Computed values

WSSe bilayer sliding from AbA BcB to AbA CaC stacking, lower layer S-W-Se and upper layer Se-W-S from the bottom, at +2% biaxial strain, sites lettered from the bottom, anions in capitals; r²SCAN+rVV10 (remark: not checked against measurements); energy of a shear domain wall (Frenkel-Kontorova model): 0.858 eV/nm; energy of a tensile domain wall (Frenkel-Kontorova model): 1.368 eV/nm; width of a tensile domain wall (Frenkel-Kontorova model): 6.96 nm